Calculated properties

With r²SCAN, we obtain for Ba2CdWO6 (I4/m) (at 4 GPa) a lowest q = 0 optical phonon frequency ν_opt (minus sign if imaginary) of 44.82 cm^-1.
Calculations on BiLi4K2As (Pmm2, #25) with Hartree-Fock yield a cell volume per atom of 29 Å^3/atom.